Calculated properties

the orthorhombic Ag2Nb3AsS6 (1 0 0) surface [#38] was studied in DFT (r2SCAN), where its surface energy equals 0.35 J/m².

Within hybrid DFT (HSE06), orthorhombic Ca2BeN2 [#72] is found to have a computed band gap of 2.77 eV.

the rhombohedral AlVO3 (10-14) surface [#148] was studied in DFT (r2SCAN), where its surface energy equals 1.72 J/m².

Within DFT (r2SCAN), Ge4Si4B9As8N9 [P3m1] is found to have a formation energy of -0.76 eV per atom.

Within HSE06+D3, Cd2O(OH)F [R-3m] is found to have a volume of 11.8 Å³ per atom.

CsPd6Te2 [P4/mmm] was studied in r²SCAN+rVV10, where its volume equals 22.0 Å³ per atom.

orthorhombic Rb2Sb3 [#69] was studied in r²SCAN+rVV10, where its bulk modulus equals 13 GPa.

Within hybrid DFT (HSE06), MgZn3O4 [R3m] is found to have a volume of 11.9 Å³ per atom.

Within DFT (r2SCAN), the trigonal ZnHfN2 (01-11) surface [#156] (remark: may be polar) is found to have a surface energy of 1.71 J/m².

Within DFT (r2SCAN), rhombohedral TiV2Au2C2 [#166] is found to have a bulk modulus of 186 GPa.

the cubic perovskite CsMgF3 (2 1 1) surface was studied in r²SCAN+rVV10, where its ionization energy equals 7.63 eV.

Within a hydrogen-like model (on r²SCAN's band mass), a vacant Ag site (Va_{Ag}) in monoclinic AgAu2Sc2InO6 [#12] (remark: a hydrogen-like estimate) is found to have a defect's acceptor level, above the valence-band top of 0.12 eV and a defect's deepest level, from the nearer band edge of 0.12 eV.